Calculated properties

| Formula | Symmetry | System | Method | Remark | VBM depth below vacuum [eV] |
|---|---|---|---|---|---|
| trigonal InGeS3 | #162 | two-dimensional crystal, thickness of 4 layers | rVV10 | - | 6.28 |
| trigonal Pb2SnSTe2 | #156 | (11-20) face, thickness t = 4.4 Å | r²SCAN+rVV10+SOC | - | 4.88 |
| orthorhombic MgHg2Te3 | #36 | (100) face, thickness t = 20.6 Å | DFT-HSE06 | - | 5.71 |
| rhombohedral Pb4CdS3Se2 | #160 | (11-20) face, thickness t = 6.2 Å | DFT-PBEsol | doubtful: the cell's symmetry or starting geometry may have kept it from a lower structure | 4.66 |
| triclinic CsTiSeS2 | #2 | (100) face, thickness t = 21.5 Å | DFT-HSE06 | - | 5.53 |
| double perovskite Ba2YNbO6 | - | (110) face, thickness t = 5.9 Å | HSE06@PBE | - | 6.16 |
| tetragonal K2CdSnS4 | #82 | (100) face, thickness t = 14.5 Å | DFT-r2SCAN | - | 6.05 |
| rhombohedral Ga3AlP3Sb | #160 | (11-20) face, thickness t = 6.0 Å | sX-LDA | - | 5.52 |
| tetragonal Rb2CdF4 | #139 | (001) face, thickness t = 6.9 Å | PBEsol+D3 | - | 5.41 |
| SrMgSn | Pnma | (010) surface, 7.3 Å film | mBEEF | - | 3.67 |
| B-Ta2O5 | - | (001) face, thickness t = 13.4 Å | DFT-HSE06 | - | 9.56 |
| InAl2B2As5 | Cm | (010) surface, 3.8 Å film | DFT-HSE06 | - | 5.81 |
| trigonal NaLiBe2As2 | #164 | (11-20) face, thickness t = 3.8 Å | DFT-r2SCAN | - | 4.21 |
| LaNb2O6 | C2/m | (110) surface, 7.3 Å film | DFT-HSE06 | - | 4.38 |
| In6TeS3Se2 | Cm | sheet, 2 layers | rev-vdW-DF2 | doubtful | 6.06 |
| orthorhombic Sr2CdSb2 | #36 | (100) face, thickness t = 9.5 Å | DFT-PBEsol | - | 3.86 |